Q: What does LAK on r²SCAN geometries give for an O atom (bonded to 3 In and 1 Ga; to 2 In and 1 Ga without the defect; 2.91 Å from the defect) at an O vacancy (charge +2; the missing O was bonded to 4 In; nearest metals In at 2.0 Å, In at 2.2 Å, In at 2.3 Å, In at 2.3 Å and Ga at 3.4 Å) in amorphous In-Ga-Zn oxide (In:Ga:Zn = 10:1:1) (remark: such values missed their lab check; a learned potential made the glass)?
A: The ¹⁷O quadrupolar coupling constant C_Q is -3.53 MHz.

Q: What does r2SCAN meta-GGA give for an O atom (bonded to 3 In; 2.05 Å from the defect) at interstitial H (charge -1; as a hydroxyl; nearest metals In at 2.5 Å, In at 2.6 Å, In at 2.7 Å, In at 2.9 Å and In at 3.0 Å) in amorphous In2O3 (remark: such values missed their lab check; a learned potential made the glass; it may ionize in a larger cell; metals trap two of the electrons, and in HSE06 such forms are almost never as stable as charge +1)?
A: The ¹⁷O quadrupolar coupling constant C_Q is 3.38 MHz and the asymmetry parameter of the nuclear quadrupole interaction is 0.25.

Q: What does harmonic transition-state theory on optB88-vdW//rev-vdW-DF2 give for the reaction CHNH2* → NH2* + CH* on Al-terminated NiAl(100) (remark: the same calculation in rev-vdW-DF2 missed its lab check on barriers)?
A: The decadic logarithm of the forward rate coefficient in s⁻¹ at 200 °C is 6.0, the decadic logarithm of the forward rate coefficient in s⁻¹ at 300 °C is 7.4, the decadic logarithm of the forward rate coefficient in s⁻¹ at 400 °C is 8.4 and the log10 k_b (s⁻¹ per site, unit coverages) at 300 °C is -6.3.

Q: What does optB88-vdW//rev-vdW-DF2 give for atomic C on Co–Si-terminated CoSi(100) in the presence of 3.4 adsorbed CO per nm² (surface cell area 1.17 nm²) (remark: the same calculation in rev-vdW-DF2 missed its lab check on clean surfaces; the surface itself rearranges)?
A: The formation energy relative to CH4(g) and H2(g) is 2.47 eV and the change in E_ads with respect to the pristine surface (positive = less strongly bound) is -0.05 eV.

Task: estimate the r²SCAN+rVV10 result for the reaction O-H* + Ta(NMe2)5 → O-Ta(NMe2)4* + HNMe2 (first ligand exchange) on hydroxylated wurtzite ZnO(10-10), with 3.0 terminal OH, 3.0 bridging OH and 3.0 H2O per nm² (1.34 nm² cell).
Answer: ZPE shift of the initial-state adsorption energy (before reaction) -0.02 eV and zero-point correction to ΔE_rxn, from the separated reactants to the separated products 0.03 eV

Q: What does transition-state theory with Eckart tunneling on r²SCAN-D4//ωB97X-D3(BJ) give for the gas-phase abstraction Mo((CH3)3CN)2Cl2 + CH3 → Mo((CH3)3CN)2Cl + CH3Cl (remark: not checked against measurements)?
A: The log10 k at 100 °C (high-pressure limit, k in cm³ molecule⁻¹ s⁻¹) is -23.4, the log10 k at 200 °C (high-pressure limit, k in cm³ molecule⁻¹ s⁻¹) is -21.2, the log10 k at 300 °C (high-pressure limit, k in cm³ molecule⁻¹ s⁻¹) is -19.7 and the log10 k at 400 °C (high-pressure limit, k in cm³ molecule⁻¹ s⁻¹) is -18.6.

Task: estimate the HSE06 hybrid DFT result for a regular Si-O bond near the interface of amorphous Y2O3 on amorphous SiO2 (0.7 Å into the amorphous SiO2 from interface 1, total charge 0, reaction: Si-O + H2 → Si-H + H-O) (remark: one path at one site in one model; may include a change elsewhere in the stack; not checked against measurements).
Answer: energy of the initial state with respect to the neutral site plus free H2 0.43 eV, energy of the transition state with respect to the neutral site plus free H2 1.78 eV and energy of the final state with respect to the neutral site plus free H2 0.27 eV

Q: What does HISS give for a single arsenic vacancy near the interface of fully strained In0.5Ga0.5As on (001)-oriented InP (d_int = 6.6 Å in In0.5Ga0.5As (interface #1), 1NN shell: 2 Ga, 2 In) (remark: one site in one model; shallow levels aren't counted)?
A: The stable charge state across the In0.5Ga0.5As band gap is 1 e.